First-principles data

r²SCAN on r²SCAN+rVV10 geometries run on α-cristobalite SiO2(101) with 4.9 single silanols per nm², C atom (in C8H22HfN3; bonded to 3 H and C; one of 4 alike) of the adsorbed product of the step O-Hf(NEt2)3* + NH3 → O-Hf(NH2)(NEt2)2* + HNEt2 (earlier: Hf(NEt2)4 binds at O-H and loses NEt2 as HNEt2), coverage 0.61 per nm² (remark: the product may have lower forms) finished: ground-state q_Bader(C) = -0.05 e, atoms-in-molecules (AIM) charge on C with the core vacancy present and its charge counted = -1.13 e, Bader electron gain ΔN of the adsorbate in response to core ionization (overestimates the transferred charge) = 0.06, range of initial-state C 1s core-level shifts among like atoms (max − min) = 0.46 eV